Simulation summary

We ran r²SCAN+rVV10 on the etch step (*N)2SiF2 + MeOH(g) → (*N)SiF2(OCH3) + *NH (MeOH breaking the Si-N back bond; once the site has reacted with 1 HF; the site also has a dative bond to *NH2) on (0001) face of beta-Si3N4 carrying 6.0 NH2 and 6.0 NH groups per square nanometer (computational cell spanning 1.50 nm² in the surface plane) (remark: other bonds change too) and found that its length of the newly formed Si–O bond in the product is 1.63 angstrom and its length of the newly formed N–H bond in the product is 1.02 angstrom. We ran HSE06+D3(BJ)//r²SCAN+rVV10 on a single Ta_ad on bare, dimerized Ge(100) (buckled, p(2×2)) (surface reactions not excluded) (remark: the same calculation in r2SCAN+rVV10 missed its lab check; may include a change of the surface itself; it reacts with the surface, and a lower structure may well be missing) and found that its E_bind vs. free atom (> 0 if bound) is 6.49 eV. We ran optB88-vdW//rev-vdW-DF2 on the dissociation of adsorbed Al(CH3CH(CH2)CH3)F into adsorbed Al(CH3CH(CH2)CH3) and adsorbed F on the Al-terminated Al3Ta(110) surface (remark: the same calculation in rev-vdW-DF2 missed its lab check; the top lies below the separated reactants or products) and found that its activation energy from the adsorbed reactant is 0.61 eV. When gaseous MoCl2Br2⁻ (quartet, anion of: dibromodichloromolybdenum) is calculated with B2GP-PLYP-D3(BJ)//ωB97X-D3(BJ) (remark: the doublet is spin-contaminated, so the true gap may differ much), the E_elec(S = 1/2) − E_elec(S = 3/2) is 0.49 eV. We ran RPBE//r²SCAN+rVV10 on Si(100) slab with Cl surface coverage of 10.2 atoms per square nanometre, built from the bare p(2×2) surface with buckled dimers (simulation cell with a 1.18 nm² cross-section parallel to the surface) (remark: a rebuilt layer, which a real surface needn't reach; r2SCAN+rVV10 missed its lab check on level shifts) and found that its change in vacuum level on surface modification, aligned to the potential in the slab interior is 0.73 eV. When the reaction W(C6H6)2* → W(C6H6)* + C6H6* on Si-terminated tetragonal WSi2(112) is calculated with r²SCAN+rVV10//rev-vdW-DF2 (remark: this method puts whole depositions too far uphill), the ΔEr (each adsorbed species calculated separately) is -3.83 eV. We ran RPBE//rev-vdW-DF2 on conversion of surface-bound cyclo[C(C(C)(CH2))CCHC(CH3)(O)CHCH] to cyclo[C(C(C)(CH2))CCC(CH3)(O)CHCH] by O adatoms, with OH* as co-product, on Ru(10-11) (remark: the barrier may be too low, as DFT didn't follow the whole path) and found that its activation barrier with respect to the separately adsorbed reactants is 1.42 eV. We ran r²SCAN + T-matrix and Boltzmann transport on a Se atom occupying an O lattice site (SeO) in rhombohedral ZnInGaO4 [R3m, #160] (ordered model, neutral defect, O site with 1 Ga and 3 Zn nearest neighbors, orientational average) (remark: this method missed its lab check; the real, disordered material conducts heat much less well) and found that its threshold defect concentration (10% decrease in lattice thermal conductivity κ_lat, 300 K) is 2.7e+19 cm⁻³ and its threshold defect concentration (50% decrease in lattice thermal conductivity κ_lat, 300 K) is 8.7e+20 cm⁻³. We ran HSE06 on a nitrogen–aluminum divacancy (VN–VAl) in AlN (charge +1, spin 1/2, about C1 symmetry, nucleus: N with 4 Al at 1.88 to 1.90 Å, 2.91 Å from the atom with the most spin, the higher in isotropic coupling's size of 2 such) and found that its ¹⁴N HFC principal value Aii (lowest in magnitude) is 1.79 MHz, its ¹⁴N principal hyperfine coupling constant (middle by magnitude) is 1.79 MHz, its largest-magnitude principal component of the nitrogen-14 hyperfine interaction is 7.43 MHz and its core spin-polarisation contribution to the ¹⁴N Fermi contact term is -1.70 MHz. When an O atom (bonded to 3 Ga; 2.62 Å from the defect) at an O vacancy holding one H (charge +1; as H on metal; the missing O was bonded to 3 Ga; nearest metals Ga at 1.7 Å, Ga at 2.0 Å, Ga at 2.2 Å, Ga at 3.5 Å and Ga at 3.5 Å) in amorphous In-Ga-Zn oxide (In:Ga:Zn = 1:3:2) is calculated with r2SCAN (remark: not checked against measurements; a learned potential made the glass; without the cell's charged background, about 0.2 eV higher per unit of positive charge; with the core hole its sign may differ), the initial-state contribution to the O 1s binding energy shift from the average over O atoms in the defect-free film is 0.19 eV and the O 1s BE shift (initial state only, same atom, defective minus pristine) is 0.26 eV. We ran PBE0-D3(BJ)//ωB97X-D3(BJ) on the gas-phase dissociative ionization e⁻ + Si(OMe)3(O2CH) → Si(OMe)2(O2CH) + OCH3⁺ (rearranged) + 2 e⁻ (remark: not checked against measurements) and found that its thermodynamic threshold energy at 0 K is 12.10 eV. When the initial uptake of bis(acetylacetonato)dicarbonylruthenium with no inhibitor on W native oxide (a-WO3 model, OH coverage 4.1 nm⁻²) versus a-SiO2 (OH coverage 4.1 nm⁻²) (10 Pa precursor partial pressure) is calculated with transition-state theory on HSE06-D3(BJ)//r²SCAN+rVV10 (no better than guessing on published processes) (remark: r2SCAN+rVV10 missed its lab check on sticking probabilities; first steps on ideal surfaces, not a film's selectivity; one patch of a glass that a learned potential made; the limits are for a further step that takes 1 s or no time; the slab has a lower form; this approach missed its lab check on selectivity; uptake on SiO2 is rough; uptake on oxidised W may be too high), the lower limit of log10 of the uptake rate on oxidized W over that on SiO2 at 150 °C is 3.4 and the upper limit of lg(R_W,ox/R_SiO2) at T = 150 °C is 10.3. We ran r²SCAN-D4//ωB97X-D3(BJ) on the reactant complex of the gas-phase oxidative addition Rh(EtCp) + HCl → RhH(EtCp)Cl (triplet multiplicity) (remark: not checked against measurements) and found that its relative enthalpy at 298 K (vs. separated reactants) is -67.5 kJ mol⁻¹. We ran r²SCAN+rVV10 on GaN:Li,Zr (2.08 and 4.17 cat%, respectively), layered hexagonal structure with the layers fixed flat (σ = 0, single SQS configuration, Ga45Zr2LiN48) and found that its effective number of nearest neighbors of Ga is 3.5, its d_mean(Ga), bond length is 1.941 angstrom, its effective number of nearest neighbors of Zr is 4.3, its d_mean(Zr), bond length is 2.082 angstrom, its effective number of nearest neighbors of Li is 3.4 and its d_mean(Li), bond length is 2.015 angstrom. When the gas-phase dissociative electron attachment e⁻ + MoCpMe(CO)3 → MoMe(CO)3⁻ + Cp is calculated with B2GP-PLYP-D3(BJ)//ωB97X-D3(BJ) (remark: not checked against measurements), the thermodynamic threshold energy at 0 K is 1.42 eV. We ran r²SCAN+rVV10 on Si(OEt)4 adsorbed on amorphous HfO2 with 6.7 OH per nm² (molecular adsorption, coverage 0.84 nm⁻²) (remark: not checked against measurements; one small patch, and a learned potential made the glass; a bond of the surface opens) and found that its electronic adsorption energy ΔE_ads, exothermic negative is -1.88 eV. We ran ωB97M-V//ωB97X-D3(BJ) on dissociative electron capture by gaseous SiH3(NCO) to form the SiH3⁻ anion and neutral NCO (remark: not checked against measurements) and found that its thermodynamic threshold energy at 0 K is 3.54 eV. When the gas-phase dissociative electron attachment e⁻ + MoO2Me → MoO2 + CH3⁻ is calculated with B2GP-PLYP-D3(BJ)//ωB97X-D3(BJ) (remark: not checked against measurements), the thermodynamic threshold energy at 0 K is 3.07 eV. When 3-hexyne adsorbed on amorphous WO3 with 4.1 OH per nm² (a model of tungsten's native oxide) (1.46 nm² cell) is calculated with optB88-vdW//r²SCAN+rVV10 (remark: not checked against measurements; one patch of a glass that a learned potential made), the molecular adsorption energy (negative if bound) is -1.04 eV. We ran r²SCAN+rVV10 on polar orthorhombic (Pca21) Hf0.5Zr0.5O2 with Mg on 3.12% of the cation sites and compensating vacancies on 1.56% of the O sites (stress-free, one quasi-random Zr16Hf15MgO63 cell) and found that its mean Born dynamical charge of Mg is 2.26 e, its mean Born dynamical charge of Hf is 5.21 e, its mean Born dynamical charge of Zr is 5.30 e and its mean Born dynamical charge of O is -2.62 e. When solute H at the coherent Rh(111)/Ru(0001) heterointerface (Γ = 1/0.75 atoms/nm², 1:1 interface supercell, twisted by 0°, Ru lattice strained -0.6% and -0.6%) is calculated with r2SCAN (remark: this method missed its lab check; an idealized interface, with no sites tried inside the Ru; the host has moments that may be an artifact; the conductor would break within itself first), the Rice-Wang strengthening energy per solute atom (positive = strengthening, negative = embrittling), solute remaining on the Ru surface is -0.89 eV and the W_sep(segregated) − W_sep(clean), solute on the Ru free surface is -0.19 J/m². When the ligand transfer F* + SiCl4 → Cl* + SiFCl3, which hands Cl to a top Zn atom (originally bonded to 4 F and 1 O) on fluorinated wurtzite ZnO (10-10) surface with an F coverage of 11.9 nm⁻² (simulation cell with a 1.34 nm² cross-section parallel to the surface) is calculated with r²SCAN+rVV10 (remark: not checked against measurements; the surface is metastable, as it has a lower form), the E_ads of the reactant prior to reaction (more negative = stronger binding) is -0.54 eV, the reaction energy from the separated reactants to the separated products is -1.08 eV, the energy change from the separated reactants to the products as adsorbed, desorption not included is -1.54 eV and the desorption energy of the product molecule is 0.46 eV. We ran r²SCAN + Landauer transport on H at the Σ9 (221)[1-10] symmetric tilt grain boundary in bcc Mo (interstitial, 1.12 solute atoms per nm²) (remark: this method missed its lab check on pure metals' clean boundaries; may not be converged) and found that its solute-induced increase in specific grain boundary resistance is 0 fΩ m², its specific resistance (resistance × area) is 0.893 fΩ m², its average probability of electron reflection is 51.7 % and its area-normalised Landauer conductance, G/A is 0.5784 ×10¹⁵ S/m². When the (11-21) symmetric tilt boundary about the [1-100] axis in hexagonal close-packed Ti is calculated with PBEsol (remark: not checked against measurements; a lower structure may exist; may depend on the cell's size), the work of separation per unit area is 4.19 J/m².